Calculated properties

When Sc₅ZnIn₃ (P6₃/mcm) is calculated with r²SCAN, the indium 5p occupation number per atom is 2.8 and the In 5p-band center vs. EF (occupied states) is -1.81 eV.

We ran r2SCAN+rVV10 on Cs4Rb3AgCl8 (C2/m) and found that its chlorine 3p occupation number per atom is 5.8 and its DOS-weighted average of E − E_VBM over occupied Cl 3p states is -1.50 eV.

We ran r²SCAN on Er₃CrS₆ (Pnnm) and found that its erbium 5d occupation number per atom is 1.9, its chromium 3d occupation number per atom is 4.7, its DOS-weighted average of E − E_VBM over occupied Cr 3d states is -2.16 eV, its sulfur 3p occupation number per atom is 4.7 and its DOS-weighted average of E − E_VBM over occupied S 3p states is -2.77 eV.

When Mg4AgAl (I422) is calculated with r²SCAN, the silver 4d occupation number per atom is 9.8, the Ag 4d-band center vs. EF (occupied states) is -5.82 eV, the aluminum 3p occupation number per atom is 3.6 and the Al 3p-band center vs. EF (occupied states) is -2.82 eV.

When Pb₂Cu₃B₄O₁₁ (P2/c) is calculated with r2SCAN+U, the boron 2p occupation number per atom is 1.0, the DOS-weighted average of E − E_VBM over occupied B 2p states is -5.56 eV, the oxygen 2p occupation number per atom is 5.0 and the DOS-weighted average of E − E_VBM over occupied O 2p states is -3.63 eV.

When NpFeC₂ (Amm2) is calculated with r²SCAN, the neptunium 6d occupation number per atom is 2.3, the Np 6d-band center vs. EF (occupied states) is -3.97 eV, the neptunium 5f occupation number per atom is 4.0, the Np 5f-band center vs. EF (occupied states) is -1.05 eV, the iron 3d occupation number per atom is 6.6 and the Fe 3d-band center vs. EF (occupied states) is -2.57 eV.

When WMo₂Te₂S₄ (P3m1) is calculated with r2SCAN+rVV10, the tungsten 5d occupation number per atom is 4.9, the molybdenum 4d occupation number per atom is 5.3, the Mo 4d-band center vs. EF (occupied states) is -3.41 eV, the tellurium 5s occupation number per atom is 1.8, the Te 5s-band center vs. EF (occupied states) is -11.67 eV and the tellurium 5p occupation number per atom is 4.0.

When olivine-type Mg2SiS4 (Pnma) is calculated with r²SCAN, the silicon 3p occupation number per atom is 2.2, the sulfur 3p occupation number per atom is 5.0 and the DOS-weighted average of E − E_VBM over occupied S 3p states is -2.13 eV.

We ran r2SCAN+rVV10 on MnPdTe₂ (R3m) and found that its manganese 3d occupation number per atom is 5.5, its Mn 3d-band center vs. EF (occupied states) is -3.29 eV, its palladium 4d occupation number per atom is 9.3, its Pd 4d-band center vs. EF (occupied states) is -3.15 eV, its tellurium 5s occupation number per atom is 1.9 and its Te 5s-band center vs. EF (occupied states) is -11.49 eV.

We ran r2SCAN+rVV10 on KLi₂(OH)₃ (P2₁/m) and found that its potassium 3p occupation number per atom is 6.0, its DOS-weighted average of E − E_VBM over occupied K 3p states is -11.58 eV, its oxygen 2p occupation number per atom is 5.3, its DOS-weighted average of E − E_VBM over occupied O 2p states is -1.62 eV, its hydrogen 1s occupation number per atom is 0.3 and its DOS-weighted average of E − E_VBM over occupied H 1s states is -4.54 eV.

When C₈H₁₇NO₈ (P-1) is calculated with r2SCAN+rVV10, the nitrogen 2p occupation number per atom is 3.6 and the DOS-weighted average of E − E_VBM over occupied N 2p states is -6.71 eV.

When NbAg₂Au₈ (C2/m) is calculated with r²SCAN, the niobium 4d occupation number per atom is 4.4, the Nb 4d-band center vs. EF (occupied states) is -2.83 eV, the silver 4d occupation number per atom is 9.9, the Ag 4d-band center vs. EF (occupied states) is -4.62 eV, the gold 5d occupation number per atom is 9.7 and the Au 5d-band center vs. EF (occupied states) is -4.72 eV.

We ran r²SCAN on Ca2GaSi3 (Imm2) and found that its gallium 4s occupation number per atom is 1.1, its Ga 4s-band center vs. EF (occupied states) is -7.66 eV, its gallium 4p occupation number per atom is 2.7, its Ga 4p-band center vs. EF (occupied states) is -3.30 eV, its silicon 3p occupation number per atom is 3.3 and its Si 3p-band center vs. EF (occupied states) is -3.45 eV.

When Y₂Rh₅CuB₂ (P4/mbm) is calculated with r²SCAN, the boron 2p occupation number per atom is 2.4 and the B 2p-band center vs. EF (occupied states) is -4.08 eV.

When La4NiRu2 (Fdd2) is calculated with r²SCAN, the ruthenium 4d occupation number per atom is 7.4 and the Ru 4d-band center vs. EF (occupied states) is -1.81 eV.

We ran r²SCAN on Hf₃Rh₄As₄ (Pm) and found that its hafnium 5d occupation number per atom is 3.0, its Hf 5d-band center vs. EF (occupied states) is -3.02 eV, its rhodium 4d occupation number per atom is 8.3, its Rh 4d-band center vs. EF (occupied states) is -3.03 eV, its arsenic 4s occupation number per atom is 1.5 and its As 4s-band center vs. EF (occupied states) is -12.25 eV.

We ran r²SCAN on Mn₅Rh₆Ge (Immm) and found that its germanium 4p occupation number per atom is 2.9 and its Ge 4p-band center vs. EF (occupied states) is -4.49 eV.

When Sc₂TiPd₅ (Pbam) is calculated with r²SCAN, the scandium 3d occupation number per atom is 1.7, the Sc 3d-band center vs. EF (occupied states) is -2.87 eV, the titanium 3d occupation number per atom is 2.7, the Ti 3d-band center vs. EF (occupied states) is -2.29 eV, the palladium 4d occupation number per atom is 9.3 and the Pd 4d-band center vs. EF (occupied states) is -3.62 eV.

We ran r²SCAN on Pt2Sn5 (R-3m) and found that its platinum 5d occupation number per atom is 9.0, its Pt 5d-band center vs. EF (occupied states) is -4.10 eV, its tin 5s occupation number per atom is 1.5, its Sn 5s-band center vs. EF (occupied states) is -7.52 eV, its tin 5p occupation number per atom is 2.5 and its Sn 5p-band center vs. EF (occupied states) is -3.95 eV.

We ran r2SCAN+rVV10 on Ba₂(CN₂)ICl (Cm) and found that its barium 5p occupation number per atom is 6.0, its DOS-weighted average of E − E_VBM over occupied Ba 5p states is -11.35 eV, its carbon 2p occupation number per atom is 2.0, its DOS-weighted average of E − E_VBM over occupied C 2p states is -4.08 eV, its nitrogen 2p occupation number per atom is 4.2 and its DOS-weighted average of E − E_VBM over occupied N 2p states is -2.33 eV.

When Sm₂PdGa₁₂ (P4/nbm) is calculated with r²SCAN, the gallium 4p occupation number per atom is 2.1 and the Ga 4p-band center vs. EF (occupied states) is -3.80 eV.

When NbFe₄Zn (F-43m) is calculated with r²SCAN, the niobium 4d occupation number per atom is 4.5, the Nb 4d-band center vs. EF (occupied states) is -2.59 eV, the iron 3d occupation number per atom is 6.8, the Fe 3d-band center vs. EF (occupied states) is -2.43 eV, the zinc 3d occupation number per atom is 9.9 and the Zn 3d-band center vs. EF (occupied states) is -7.27 eV.

When AgZn₆In (Pmm2) is calculated with r²SCAN, the silver 4d occupation number per atom is 9.8, the Ag 4d-band center vs. EF (occupied states) is -5.60 eV, the zinc 3d occupation number per atom is 10, the Zn 3d-band center vs. EF (occupied states) is -8.02 eV, the indium 5s occupation number per atom is 1.6 and the In 5s-band center vs. EF (occupied states) is -6.55 eV.

We ran r2SCAN+rVV10 on K₃MgBr₆ (Cmc2₁) and found that its potassium 3p occupation number per atom is 6.0, its K 3p-band center vs. EF (occupied states) is -12.33 eV, its bromine 4p occupation number per atom is 5.6 and its Br 4p-band center vs. EF (occupied states) is -1.53 eV.

We ran r²SCAN on Sc₂IrPdIn₄ (Amm2) and found that its indium 5s occupation number per atom is 1.1, its In 5s-band center vs. EF (occupied states) is -6.18 eV, its indium 5p occupation number per atom is 2.3 and its In 5p-band center vs. EF (occupied states) is -3.16 eV.

We ran r²SCAN on NiZnBi (P2₁/m) and found that its nickel 3d occupation number per atom is 9.0, its Ni 3d-band center vs. EF (occupied states) is -1.77 eV, its zinc 3d occupation number per atom is 10, its Zn 3d-band center vs. EF (occupied states) is -7.41 eV, its bismuth 6s occupation number per atom is 1.9 and its Bi 6s-band center vs. EF (occupied states) is -11.11 eV.

We ran r2SCAN+rVV10 on LaRuSb₃ (Pbcm) and found that its lanthanum 5d occupation number per atom is 2.3, its La 5d-band center vs. EF (occupied states) is -2.79 eV, its lanthanum 4f occupation number per atom is 0.2, its La 4f-band center vs. EF (occupied states) is -1.65 eV, its ruthenium 4d occupation number per atom is 7.6 and its Ru 4d-band center vs. EF (occupied states) is -2.48 eV.

When SrLaGaO4 (Cmcm) is calculated with r²SCAN, the lanthanum 5d occupation number per atom is 1.2, the DOS-weighted average of E − E_VBM over occupied La 5d states is -1.94 eV, the lanthanum 4f occupation number per atom is 0.2, the DOS-weighted average of E − E_VBM over occupied La 4f states is -1.18 eV, the gallium 4s occupation number per atom is 0.5 and the DOS-weighted average of E − E_VBM over occupied Ga 4s states is -5.77 eV.

We ran r2SCAN+rVV10 on Cs₂CeSm₂S₆ (C2/m) and found that its cesium 5p occupation number per atom is 6.0, its DOS-weighted average of E − E_VBM over occupied Cs 5p states is -7.48 eV, its cerium 5d occupation number per atom is 2.1, its cerium 4f occupation number per atom is 1.0, its DOS-weighted average of E − E_VBM over occupied Ce 4f states is -0.49 eV and its samarium 5d occupation number per atom is 1.8.

When La₄AuAsSe₂ (P2/m) is calculated with r2SCAN+rVV10, the arsenic 4s occupation number per atom is 1.5, the As 4s-band center vs. EF (occupied states) is -10.40 eV, the arsenic 4p occupation number per atom is 3.8, the As 4p-band center vs. EF (occupied states) is -2.40 eV, the selenium 4p occupation number per atom is 4.5 and the Se 4p-band center vs. EF (occupied states) is -4.07 eV.

We ran r2SCAN+rVV10 on LaCeI5 (P21/m) and found that its iodine 5p occupation number per atom is 5.2 and its DOS-weighted average of E − E_VBM over occupied I 5p states is -3.77 eV.

We ran r²SCAN on RhTi₂S₄ (C2/m) and found that its rhodium 4d occupation number per atom is 8.0, its Rh 4d-band center vs. EF (occupied states) is -2.92 eV, its titanium 3d occupation number per atom is 2.8, its Ti 3d-band center vs. EF (occupied states) is -3.09 eV, its sulfur 3p occupation number per atom is 4.5 and its S 3p-band center vs. EF (occupied states) is -4.48 eV.